Simulation summary

TiRuAl2 (space group No. 216) was studied in ωB97X, where its theoretical band gap equals 4.74 eV.
The (100) surface of MnPdNiGa (space group I-4m2) (3.8 Å film) was studied in PBEsol+DMFT, where its theoretical band gap equals 0.00 eV.
A (10-11)-oriented slab of AgCu2Sn4 (film thickness ~7 Å, plane indexed on the ordered lattice, Bi replacing the outermost Sn atoms) was studied in HSE, where its theoretical band gap equals 0.00 eV.
Within N12, Nb2Fe (space group I4/mmm) is found to have a theoretical band gap of 0.00 eV.